tetragonal Ta4GeSi (#124), (101) slab, film 5.9 angstroms in thickness by DFT (r2SCAN) => work function 3.93 eV
VRu2Zn (Fm-3m), (110) surface, 6.3 Å film by r2SCAN+SOC => work function 4.73 eV
TiNi2Al5, (100) surface slab, thickness t ≈ 8 Å (ordered-cell indices) by DFT (r2SCAN) => work function 4.56 eV
Zr2InN (R-3m), (11-20) surface, 4.9 Å film by DFT (r2SCAN) => work function 3.50 eV
trigonal Sc6Sn2O (#164), (0001) slab, film 20.4 angstroms in thickness by hybrid DFT (HSE06) => work function 3.89 eV
PdF4, 2D form by DFT-PBEsol => work function 9.13 eV
tetragonal Sr2Ti2AsSbOF2 (#107), (100) slab, film 6.1 angstroms in thickness by hybrid DFT (HSE06) => work function 2.91 eV
TiIr2 (Cmmm), (100) surface, 5.8 Å film by DFT (LDA) => work function 4.62 eV
hexagonal Zr2PdAl3 (#194), (10-10) slab, film 13.9 angstroms in thickness by HSEsol+SOC => work function 3.79 eV
cubic PuSb (#225), (001) slab, film 15.4 angstroms in thickness by DFT-PBEsol => work function 4.09 eV
Ti2NbRu3, (110) surface slab, ~9 Å thick ({110} of the parent cubic lattice), outermost Ru replaced by Co by HISS => work function 4.45 eV
AuSn, (110) surface slab, t ≈ 15 Å, outermost Au atoms replaced with Ag by DFT (LDA) => work function 4.41 eV
rhombohedral Hf2AlN (#166), (11-20) slab, film 4.7 angstroms in thickness by DFT-PBEsol => work function 3.58 eV
monoclinic PdAuBi4 (#14), (010) slab, film 3.4 angstroms in thickness by r2SCAN+SOC => work function 4.46 eV
YPo (Fm-3m), (001) surface, 6.2 Å film by DFT (r2SCAN) => work function 3.33 eV
cubic MoAl (#227), (001) slab, film 4.6 angstroms in thickness by DFT-PBEsol => work function 4.09 eV
Sc2Ag2C (R-3m), (11-20) surface, 9.7 Å film by MVS => work function 2.88 eV
cubic YPtPdIn (#216), (110) slab, film 9.5 angstroms in thickness by hybrid DFT (HSE06) => work function 3.55 eV
kotulskite (PdTe) (P63/mmc), (10-10) surface, 3.6 Å film by SOGGA => work function 4.56 eV
W5Mo (P4/mmm), (110) surface, 8.9 Å film by hybrid DFT (HSE06) => work function 4.96 eV
HfTi2C2N (I4mm), (110) surface, 4.4 Å film by DFT (r2SCAN) => work function 3.02 eV
MgRh3In2 (Cmmm), (010) surface, 6.7 Å film by DFT (LDA) => work function 4.79 eV
monoclinic TaMo10 (#12), (110) slab, film 8.3 angstroms in thickness by DFT-PBEsol => work function 4.18 eV
AuAsTe, (010) surface slab, ~8 Å thick, indexed on the ordered crystal's axes, outermost As replaced by P by DFT-PBEsol => work function 4.81 eV
CoAl (P213), (001) surface, 9.1 Å film by DFT-PBEsol => work function 4.54 eV
Y5AuTe4 (I4/m), (001) surface, 12.1 Å film by rMS-RPBEl => work function 3.02 eV
rhombohedral TaW6 (#148), (10-10) slab, film 3.4 angstroms in thickness by r2SCAN+D3(BJ) => work function 4.64 eV
Ag2PO4 (Fddd), (001) surface, 5.9 Å film by DFT (r2SCAN) => work function 7.35 eV
LaAg3Al (I4mm), (100) surface, 8.6 Å film by r2SCAN+SOC => work function 3.56 eV
orthorhombic Sc2Se (#62), (100) slab, film 14.4 angstroms in thickness by DFT-PBEsol => work function 3.52 eV
monoclinic Au8Al (#12), (100) slab, film 4.4 angstroms in thickness by hybrid DFT (HSE06) (remark: doubtful) => work function 4.80 eV
cubic ScZrRuFe (#216), (110) slab, film 8.9 angstroms in thickness by DFT (r2SCAN) (remark: doubtful) => work function 4.11 eV